DFT results

amorphous In-Ga oxide (In:Ga = 1:5), O atom (bonded to 2 In and 1 Ga; 3.16 Å from the defect) at an O vacancy (charge +2; the missing O was bonded to 2 In and 2 Ga; nearest metals Ga at 2.0 Å, In at 2.4 Å, In at 3.0 Å, Ga at 3.1 Å and In at 3.3 Å)
functional: HSE06 on r²SCAN geometries
remark: such values missed their lab check; a learned potential made the glass; includes a lasting rearrangement of the glass
¹⁷O quadrupolar coupling constant C_Q: 4.99 MHz

Al3Hf (space group I4/mmm), Hf on Al's site, site of multiplicity 2 and symmetry 4/mmm, D022 structure
functional: PBEsol + dilute-defect thermodynamics
remark: not checked against measurements
apparent defect formation energy at 300 °C, stoichiometric composition: 1.07 eV
effective formation energy at 300 °C with 0.2 at.% excess Al: 2.99 eV
effective formation energy at 300 °C with 0.2 at.% excess Hf: 0.00 eV

fluorinated monoclinic HfO2(-111) surface at a F coverage of 18.3 nm⁻², ligand transfer F* + SiCl2(CH3)2 → Cl* + SiFCl(CH3)2, which hands Cl to a top Hf atom (originally bonded to 5 F and 3 O), simulation cell with a 1.31 nm² cross-section parallel to the surface
functional: ωB97M-V//r²SCAN+rVV10
remark: not checked against measurements; the starting site has a lower form; the surface is metastable, as it has a lower form
ΔE_ads before reaction (negative if bound): -0.60 eV
energy of reaction from the isolated reactants to the adsorbed products, without desorption: 0.59 eV

CH2CHCH2 adsorbed on Si-terminated CoSi2(111) precovered with 16.1 Si per nm², 1.12 nm² cell
functional: optB88-vdW//rev-vdW-DF2
remark: the same calculation in rev-vdW-DF2 missed its lab check on clean surfaces
formation energy w.r.t. CH4(g) + H2(g): 1.98 eV
ΔE_ads relative to the clean surface (positive = weaker adsorption): -0.55 eV

the fcc Al(111) / C11b WSi2(110) junction, listed from the bottom up, matched at 7:3 surface cells, strained by up to 2.6%, each crystal's close-packed rows turned from the last one's by 19°
functional: r²SCAN + Landauer transport
remark: this method missed its lab check on sharp joins of pure metals; an idealized interface; sensitive to the cell, as the crystal has few channels
resistance-area product: 6.93 fΩ m²
average probability that an electron coming from the lower Al is reflected: 93.1 %
average electron reflection probability on incidence from the upper WSi2: 32.3 %
specific Landauer conductance (per unit area): 0.09058 ×10¹⁵ S/m²

solid In(C7H9O2)3 (C7H9O2 has SMILES CC(=O)C1=C([O-])CCC1), hypothetical molecular crystal, P21/c, primitive cell containing 4 f.u., structure prototype: the Al analog
functional: rev-vdW-DF2
average length of the In–O bonds: 2.166 Å
smallest intermolecular O–H separation: 2.23 Å
smallest intermolecular C–H separation: 2.51 Å
closest approach of hydrogen atoms in different molecules: 2.18 Å

tetragonal rutile O2Sn, C incorporated on the O sublattice, using elemental reference phases for the atomic chemical potentials
functional: r²SCAN with HSE06 band edges
remark: an unsure finite-size correction; not checked against measurements
energy of defect formation with the Fermi level at the gap centre: 4.37 eV
stable charge state q at midgap E_F: 4 e

bare TiN(100) against amorphous SiO2 terminated by 4.1 OH per nm², initial uptake of bis(cyclopentadienyl)ruthenium after the inhibitor trimethoxy(propyl)silane (100 Pa; a layer with a one-molecule gap in each cell wherever it stays), precursor pressure of 10 Pa
functional: transition-state theory on r²SCAN+rVV10 (no better than guessing on published processes)
remark: this method missed its lab check on sticking probabilities; first steps on ideal surfaces, not a film's selectivity; one patch of a glass that a learned potential made; the slab has a lower form; this approach missed its lab check on selectivity; uptake on TiN(100) may be too high
log₁₀ of the uptake-rate ratio of TiN(100) to SiO2 at 150 °C: 17.5